monoclinic ordered ZnTe<sub>0.5</sub>S<sub>0.5</sub> in Cm | r2SCAN+rVV10 | heat of formation: -0.71 eV atom⁻¹
monoclinic SbClF<sub>6</sub> in C2/m, (1 1 -1) slab | r2SCAN+rVV10 | ionization potential: 9.35 eV